First-principles data

Compound	Theory	Strain at the best match to SrTiO3(001) that keeps its symmetry [%]	Smallest cell that fits SrTiO3(001) within 2% [Å²]	Strain at the best simple match to SrTiO3(001) that keeps its symmetry [%]	Strain at the best simple match to SrTiO3(001) [%]
cubic BaNbO₃	r²SCAN	4.7	137	4.72	4.7